First-principles data

HSE06 gives Pb2MgSSe2 (space group Imm2) (on the lattice of Pb2CdSSe2) a computed electronic band gap of 1.18 eV.